[HISS] tetragonal rutile SnO2, Cd_Sn, spin-polarized, total moment 3 μB at charge state +1 and 2 μB at charge state 0, not the lowest-energy structure but a metastable one at charge state 0 (remark: such values missed their lab check): vertical emission energy for radiative capture of an electron by the defect in charge state +1 = 2.50 eV, Franck-Condon photoionization energy for electron release from charge 0 = 3.90 eV, classical (Franck-Condon) emission energy for radiative hole capture at charge 0 = 0.15 eV, optical ionization energy (vertical) for hole detrapping from charge +1 = 1.55 eV
[DD-r2SCAN] α-GaN, Zn_Ga-V_N pair, M_tot = 0 μ_B at q = +2, M_tot = 1 μ_B at q = +1 (remark: one charge is never the lowest (negative U); such values missed their lab check): vertical emission energy for radiative capture of an electron by the defect in charge state +2 = 1.52 eV, Franck-Condon photoionization energy for electron release from charge +1 = 3.40 eV, classical (Franck-Condon) emission energy for radiative hole capture at charge +1 = 0.29 eV, optical ionization energy (vertical) for hole detrapping from charge +2 = 2.17 eV
[HSE06] monoclinic ZrO2, N_O, 3-coordinate O site, mean O–Zr bond length 2.09 Å, spin-only moments 1 μB (charge +2) and 0 μB (charge +1), charge +1 in a higher-lying local minimum (remark: it has rearranged away from the named sites; one charge is never the lowest (negative U); the host also self-traps holes; such energies were too low in their lab check): classical (Franck-Condon) emission energy for radiative hole capture at charge +1 = 0.45 eV, optical ionization energy (vertical) for hole detrapping from charge +2 = 3.47 eV
[r2SCAN] zinc-blende InP in F-43m, Ti on In's site, net spin 0 μB at charge +1 and 1 μB at charge 0 (remark: such energies were too low in their lab check): vertical emission energy for radiative capture of an electron by the defect in charge state +1 = 0.23 eV, Franck-Condon photoionization energy for electron release from charge 0 = 0.52 eV, classical (Franck-Condon) emission energy for radiative hole capture at charge 0 = 0.51 eV, optical ionization energy (vertical) for hole detrapping from charge +1 = 0.80 eV
[HISS] wurtzite ZnO in P63mc, Si on Zn's site next to a vacancy of O, net spin 1 μB at charge +3 and 0 μB at charge +2 (remark: one charge is never the lowest (negative U); the pair isn't bound at some charges; such values missed their lab check): vertical emission energy for radiative capture of an electron by the defect in charge state +3 = 0.53 eV, Franck-Condon photoionization energy for electron release from charge +2 = 2.84 eV, classical (Franck-Condon) emission energy for radiative hole capture at charge +2 = 0.62 eV, optical ionization energy (vertical) for hole detrapping from charge +3 = 2.93 eV
[r2SCAN] baddeleyite-type HfO2, Ba_Hf-H_i pair, M_tot = 1 μ_B at q = -2, M_tot = 0 μ_B at q = -3 (remark: one charge is never the lowest (negative U); such energies were too low in their lab check): vertical emission energy for radiative capture of an electron by the defect in charge state -2 = 1.02 eV, Franck-Condon photoionization energy for electron release from charge -3 = 4.00 eV
[DD-r2SCAN] diamond cubic Si in Fd-3m, cubic, Au_Si-Sn_Si pair, M_tot = 2 μ_B at q = +1, M_tot = 1 μ_B at q = 0 (remark: the spin is unsure; such values missed their lab check): vertical emission energy for radiative capture of an electron by the defect in charge state +1 = 0.69 eV, Franck-Condon photoionization energy for electron release from charge 0 = 0.96 eV, classical (Franck-Condon) emission energy for radiative hole capture at charge 0 = 0.19 eV, optical ionization energy (vertical) for hole detrapping from charge +1 = 0.46 eV
[HSE06] hexagonal La2O3, Bi_La, M_tot = 1 μ_B at q = -1, M_tot = 0 μ_B at q = -2 (remark: one charge is never the lowest (negative U); the same atoms are lower as another defect; such energies were too low in their lab check): vertical emission energy for radiative capture of an electron by the defect in charge state -1 = 0.35 eV, Franck-Condon photoionization energy for electron release from charge -2 = 2.68 eV